LaCu2Zn2 (I4/mmm), neutral Zn vacancy, 25-atom cell by hybrid DFT (HSE06) → D(E) averaged from about 0.4 eV below to about 0.4 eV above EF 0.501 states/eV per atom
rhombohedral Ca2PtNi3 (R-3m) by DFT (LDA) → D(E) averaged from about 0.4 eV below to about 0.4 eV above EF 0.760 states/eV per atom
NiAs-type PtSn by DFT (r2SCAN) → D(E) averaged from about 0.4 eV below to about 0.4 eV above EF 0.319 states/eV per atom
tetragonal Y2Ir3NiAl4 (P-4m2) by DFT (LDA) → D(E) averaged from about 0.4 eV below to about 0.4 eV above EF 0.572 states/eV per atom
rhombohedral Sr2NiGe (R3m), Si-on-Ge substitution (SiGe), 1/7 substitution by hybrid DFT (HSE06) → D(E) averaged from about 0.4 eV below to about 0.4 eV above EF 0.612 states/eV per atom
trigonal Ti3NbAl2C2 (P3m1), Hf-on-Nb substitution (HfNb), 1/4 substitution by DFT (r2SCAN) → D(E) averaged from about 0.4 eV below to about 0.4 eV above EF 0.373 states/eV per atom
rhombohedral Ta2Ti3C5 (R-3m), neutral C vacancy (VC) (next to 3 Ta and 3 Ti), 40-atom supercell by DFT (r2SCAN) → D(E) averaged from about 0.4 eV below to about 0.4 eV above EF 0.252 states/eV per atom
tetragonal MnAl3 (I4/mmm), Ga-on-Al substitution (GaAl) (site 1 of 2), 1/27 substitution by hybrid DFT (HSE06) → D(E) averaged from about 0.4 eV below to about 0.4 eV above EF 0.345 states/eV per atom, spin polarization ratio near the Fermi energy 1.91 %, total magnetization of the cell 25.97 μ_B, largest single-site spin moment (m_max) 3.504 μ_B
1T-NbS2 (P-3m1), Ge substituting for S, 1 in 18 by TM → D(E) averaged from about 0.4 eV below to about 0.4 eV above EF 0.521 states/eV per atom
Mg7In (C2/m), neutral Mg vacancy (next to 2 In and 10 Mg), 32-atom cell by DFT (PBEsol) → D(E) averaged from about 0.4 eV below to about 0.4 eV above EF 0.432 states/eV per atom
NbRu2Cu (P4/mmm), neutral Ru vacancy, 32-atom cell by DFT (r2SCAN) → D(E) averaged from about 0.4 eV below to about 0.4 eV above EF 0.831 states/eV per atom
orthorhombic Mg2Ti3In (Amm2) by TASK → D(E) averaged from about 0.4 eV below to about 0.4 eV above EF 0.828 states/eV per atom
tetragonal V7Ir (I4/mmm), neutral Ir vacancy (Vac_Ir), 32-atom supercell by HISS → D(E) averaged from about 0.4 eV below to about 0.4 eV above EF 0.733 states/eV per atom
tetragonal MgIrZn2 (I-4m2), Au-on-Mg substitution (AuMg), 1/9 substitution by optB88-vdW → D(E) averaged from about 0.4 eV below to about 0.4 eV above EF 0.363 states/eV per atom
tetragonal IrCuAl6 (P4/mmm), neutral Al vacancy (VAl) (next to 8 Al and 4 Cu), 32-atom supercell by DFT (r2SCAN) → D(E) averaged from about 0.4 eV below to about 0.4 eV above EF 0.384 states/eV per atom
Mn2Ga2Se5, Si-on-Ga substitution (SiGa) in a sheet, 12.5% Si-doped by DFT (PBEsol) (remark: not the ground state) → D(E) averaged from about 0.4 eV below to about 0.4 eV above EF 0.362 states/eV per atom, spin polarization ratio near the Fermi energy -12.65 %, total magnetization of the cell 36.31 μ_B, largest single-site spin moment (m_max) 4.117 μ_B
trigonal Ta2WMoS8 (P3m1) by r2SCAN+SOC → D(E) averaged from about 0.4 eV below to about 0.4 eV above EF 0.307 states/eV per atom
rhombohedral In5N3P2 (R3m), neutral P vacancy (VP) (site 1 of 2), 30-atom supercell by vdW-DF-cx → D(E) averaged from about 0.4 eV below to about 0.4 eV above EF 0.151 states/eV per atom
In5Ga3Te8 (I4/mmm), neutral H interstitial, 32-atom cell by DFT (LDA) → D(E) averaged from about 0.4 eV below to about 0.4 eV above EF 0.392 states/eV per atom
trigonal RuPt2O6 (P-31m) by DFT (LDA) → D(E) averaged from about 0.4 eV below to about 0.4 eV above EF 0.511 states/eV per atom, spin polarization ratio near the Fermi energy -40.09 %, largest single-site spin moment (m_max) 0.870 μ_B
tetragonal SrAu2Zn2 (I4/mmm), Cd-on-Zn substitution (CdZn), 10% Cd-doped by PBEsol+SOC → D(E) averaged from about 0.4 eV below to about 0.4 eV above EF 0.409 states/eV per atom
orthorhombic Zr2CuSi4 (Cmcm), Hf-on-Zr substitution (HfZr) (10-fold site), 25% Hf-doped by MS-B86bl → D(E) averaged from about 0.4 eV below to about 0.4 eV above EF 0.265 states/eV per atom
CdAs4 (P21/c), Pb substituting for As (4-fold site), 1 in 24 by r2SCAN+SOC → D(E) averaged from about 0.4 eV below to about 0.4 eV above EF 0.116 states/eV per atom
orthorhombic ScZr2NbC4 (Imma) by mBEEF → D(E) averaged from about 0.4 eV below to about 0.4 eV above EF 0.167 states/eV per atom
orthorhombic TaMoS4 (Pmma) by r2SCAN+D3(BJ) → D(E) averaged from about 0.4 eV below to about 0.4 eV above EF 0.432 states/eV per atom, Hill shear modulus 35.12 GPa, Young's modulus (Voigt–Reuss–Hill average) 87.47 GPa, VRH Poisson's ratio 0.245
monoclinic Nb8ReN9 (Cm), middle dopant–dopant configuration by DFT (r2SCAN) → D(E) averaged from about 0.4 eV below to about 0.4 eV above EF 0.245 states/eV per atom
Ta5Nb6Pd (Immm), neutral Ta vacancy (site 2 of 3), 24-atom cell by DFT (r2SCAN) → D(E) averaged from about 0.4 eV below to about 0.4 eV above EF 1.007 states/eV per atom
hexagonal HfTaNb4N6 (P-6m2) by r2SCAN+rVV10 → D(E) averaged from about 0.4 eV below to about 0.4 eV above EF 0.230 states/eV per atom
monoclinic Mg5Rh6P (C2/m), Ni-on-Rh substitution (NiRh) (13-fold site), 1/12 substitution by optB86b-vdW → D(E) averaged from about 0.4 eV below to about 0.4 eV above EF 0.350 states/eV per atom
trigonal NpH3 (neptunium trihydride) (P-3m1), neutral N interstitial (N_i), 48-atom supercell by PBEsol+D3(BJ)-ATM → D(E) averaged from about 0.4 eV below to about 0.4 eV above EF 1.076 states/eV per atom, total magnetization of the cell 0.002 μ_B, largest single-site spin moment (m_max) 2.732 μ_B
trigonal Ga2Al6N7P (P3m1), Zn-on-Ga substitution (ZnGa) (next to 1 N), 12.5% Zn-doped by hybrid DFT (HSE06) → D(E) averaged from about 0.4 eV below to about 0.4 eV above EF 0.033 states/eV per atom
Pd7SeTe8 (C2/m), middle pair by r2SCAN+SOC → D(E) averaged from about 0.4 eV below to about 0.4 eV above EF 0.525 states/eV per atom